First-principles data

compound, space group, system, method, mean density of states in a window of roughly ±0.4 eV centred on EF [states/eV per atom]
Cd5S4Se, R-3m, "neutral S vacancy (site 1 of 2), 30-atom cell", PBEsol, 0.112